Calculated properties

the encounter complex of Co(acac)2 and (CH₃)₃CNH₂ prior to gas-phase protonolysis of an acac ligand, forming Co((CH₃)₃CNH)(acac) + Hacac (quartet; Hacac: acetylacetone (enol), acac: acetylacetonate) was studied in ωB97X-D3(BJ), where its Co–O distance (bond broken in the reaction) equals 1.98 Å, its MBO of the Co–O bond that breaks in the reaction equals 0.78, its H–N distance (bond broken in the reaction) equals 1.02 Å, its MBO of the H–N bond that breaks in the reaction equals 0.96, its Co–N distance (bond formed in the reaction) equals 2.12 Å and its Mayer bond index of the Co-N bond that the reaction creates equals 0.39.